DFT results

Si on Zr's site in monoclinic ZrO2 (P21/c) (charge +1, spin 1/2, about C1 symmetry, nucleus: Zr with 7 O at 2.04 to 2.30 Å, 3.51 Å from the atom with the most spin) was studied in PBEsol on HSE06 geometries (remark: the isotropic part is numerically unsure by about 3 MHz; the isotropic part lacks core polarization), where its ⁹¹Zr isotropic hyperfine coupling constant equals 3.82 MHz.